DFT results

When a neutral Mg antisite on the Bi site in Mg$_{6}$AuBi$_{2}$ (P-62m, #189) (27-atom cell, from the pure elements) is calculated with PBEsol+SOC, the E$_{form}$ is 1.42 eV.

We ran DFT-r2SCAN on a neutral Ti vacancy in TiAl2 (P63/mmc) (36-atom cell, Ti-rich) and found that its E$_{form}$ is 3.11 eV.

We ran DFT-PBEsol on a neutral Na self-interstitial in NaRuBi$_{2}$O$_{6}$ (R3, #146) (30-atom cell, from the pure elements) and found that its E$_{form}$ is -0.28 eV.

When a neutral vacancy on the Pd sublattice in PdCu$_{6}$ (R-3m, #166) (28-atom cell, Cu-rich) is calculated with PET-OMAD-S (machine-learned potential), the E$_{form}$ is 1.08 eV.

When a neutral vacancy on the Se sublattice (next to 6 Pb) in Pb$_{2}$CdSe$_{3}$ (P-3m1, #164) (24-atom cell, from the pure elements) is calculated with DFT-PBEsol, the E$_{form}$ is 2.05 eV.

When a neutral vacancy on the Ca sublattice in CaNi$_{4}$Sb$_{2}$ (P4$_{2}$/mnm, #136) (28-atom cell, from the pure elements) is calculated with BLYP (remark: doubtful: it includes the strain energy of another functional's geometry), the E$_{form}$ is 1.66 eV.

We ran DFT-r2SCAN on a neutral H interstitial in InGa5Al2P8 (Pm) (32-atom cell, from the pure elements) and found that its E$_{form}$ is 2.30 eV.

We ran DFT-HSE06 on a neutral vacancy on the Hg sublattice (site 3 of 3) in Hg$_{3}$Zn$_{2}$SeTe$_{4}$ (Imm2, #44) (30-atom cell, from the pure elements) (remark: doubtful: it includes the strain energy of another functional's geometry) and found that its E$_{form}$ is 2.30 eV.

When a neutral C interstitial in Ca6NbO8 (I4/mmm) (30-atom cell, from the pure elements) is calculated with SevenNet-0 (machine-learned potential), the E$_{form}$ is 1.45 eV.

We ran GAM on a neutral vacancy on the Ag sublattice (site 4 of 4) in Ag$_{7}$Cu (P-1, #2) (24-atom cell, Cu-rich) (remark: doubtful: it includes the strain energy of another functional's geometry) and found that its E$_{form}$ is 0.76 eV.

We ran r2SCAN+SOC on a neutral Rh vacancy in Ba8Rh3Ag (R-3m) (24-atom cell, from the pure elements) (remark: doubtful: it includes the strain energy of another functional's geometry) and found that its E$_{form}$ is 0.30 eV.

When a neutral vacant rubidium site in ordered Rb<sub>0.5</sub>K<sub>1.5</sub>NaAs (No. 156) (32-atom cell, from the pure elements) is calculated with PET-OMat-S (machine-learned potential), the E$_{form}$ is 0.60 eV.

We ran DFT (LDA) on a neutral Pd antisite on the Se site (site 1 of 3) in PdNb$_{2}$Se$_{6}$ (C2/m, #12) (45-atom cell, from the pure elements) (remark: doubtful: it includes the strain energy of another functional's geometry) and found that its E$_{form}$ is 2.38 eV.

We ran PET-OMat-S (machine-learned potential) on a neutral vacancy on the Al sublattice (site 3 of 3) in MgY$_{2}$Pd$_{3}$Al$_{4}$ (P-4m2, #115) (30-atom cell, from the pure elements) and found that its E$_{form}$ is 0.61 eV.

When a neutral vacancy on the Mg sublattice in Mg$_{3}$Hf$_{3}$Zr (P6$_{3}$/m, #176) (28-atom cell, from the pure elements) is calculated with DFT-PBEsol, the E$_{form}$ is 1.77 eV.

When a neutral Ta self-interstitial in TaW$_{3}$S$_{4}$Se$_{4}$ (Imm2, #44) (24-atom cell, from the pure elements) is calculated with DFT-r2SCAN (remark: doubtful: it includes the strain energy of another functional's geometry), the E$_{form}$ is 1.22 eV.

When a neutral vacancy on the Hf sublattice (next to 3 C and 3 N) in HfZrCN (P3m1, #156) (32-atom cell, from the pure elements) is calculated with LAK (remark: doubtful: it includes the strain energy of another functional's geometry), the E$_{form}$ is 6.31 eV.

We ran PET-OMat-S (machine-learned potential) on a neutral vacancy on the Ba sublattice (next to 1 I and 10 P) in Ba$_{2}$P$_{7}$I (P2$_{1}$/m, #11) (40-atom cell, from the pure elements) and found that its E$_{form}$ is 3.88 eV.

When a neutral vacancy on the Nb sublattice (site 2 of 2) in ZrNb$_{2}$N$_{3}$ (R32, #155) (48-atom cell, from the pure elements) is calculated with MACE-MPA-0 (machine-learned potential), the E$_{form}$ is 1.01 eV.

We ran DFT-HSE06 on a neutral vacancy on the In sublattice (site 1 of 4) in In$_{4}$Ga$_{3}$AlAs$_{8}$ (Pm, #6) (32-atom cell, from the pure elements) (remark: doubtful: it includes the strain energy of another functional's geometry) and found that its E$_{form}$ is 4.19 eV.

When a neutral I-on-Bi antisite in YBiO2I2 (P4mm) (24-atom cell, from the pure elements) is calculated with DFT (LDA), the E$_{form}$ is 3.91 eV.

We ran DFT-HSE06 on a neutral vacancy on the S sublattice in NaLiH$_{2}$S$_{2}$ (C2, #5) (24-atom cell, from the pure elements) and found that its E$_{form}$ is 2.45 eV.

We ran DFT-PBEsol on a neutral vacancy on the Ge sublattice (next to 1 S, 3 Se and 2 Te) in Ge$_{5}$S$_{2}$Se$_{2}$Te (Cm, #8) (30-atom cell, from the pure elements) and found that its E$_{form}$ is 0.51 eV.

We ran r2SCAN+rVV10 on a neutral vacancy on the S sublattice (next to 1 Nb and 2 Zr) in Zr$_{3}$NbS$_{8}$ (R-3m, #166) (24-atom cell, from the pure elements) (remark: doubtful: it includes the strain energy of another functional's geometry) and found that its E$_{form}$ is 3.61 eV.

We ran SCAN on a neutral vacancy on the Mg sublattice (next to 2 Al, 8 Mg and 2 Zn) in Mg$_{6}$ZnAl (C2/m, #12) (32-atom cell, from the pure elements) (remark: doubtful: it includes the strain energy of another functional's geometry) and found that its E$_{form}$ is 0.80 eV.

We ran PET-MAD-S 1.6 (machine-learned potential) on a neutral vacancy on the Sn sublattice (site 2 of 6) in Sn$_{3}$Ge$_{3}$Si (Imm2, #44) (28-atom cell, from the pure elements) (remark: doubtful: a label or description may not fit the structure that was computed) and found that its E$_{form}$ is 1.93 eV.

We ran DFT-PBEsol on a neutral Si vacancy in TiIrSi (Pnma) (24-atom cell, from the pure elements) and found that its E$_{form}$ is 3.59 eV.

When a neutral vacancy on the Ni sublattice (site 2 of 2) in FeCoNiB$_{3}$ (Cm, #8) (36-atom cell, from the pure elements) is calculated with DFT-r2SCAN, the E$_{form}$ is 1.76 eV.

We ran r2SCAN+rVV10 on neutral interstitial H in Nb$_{3}$Ru (Fm-3m, #225) (32-atom cell, from the pure elements) and found that its E$_{form}$ is 0.09 eV.

We ran DFT-r2SCAN on a neutral Al antisite on the Pd site in Ca$_{3}$Pd$_{4}$Al$_{4}$ (I-42m, #121) (33-atom cell, from the pure elements) and found that its E$_{form}$ is 1.38 eV.

When a neutral C interstitial in BaMg2InGa (I4mm) (25-atom cell, from the pure elements) is calculated with MS-PBEl (remark: doubtful: it includes the strain energy of another functional's geometry), the E$_{form}$ is 2.03 eV.

When a neutral vacancy on the Al sublattice (next to 1 P and 3 Sb) in GaAl$_{4}$PSb$_{4}$ (Cm, #8) (30-atom cell, from the pure elements) is calculated with DFT (LDA) (remark: doubtful: it includes the strain energy of another functional's geometry), the E$_{form}$ is 2.94 eV.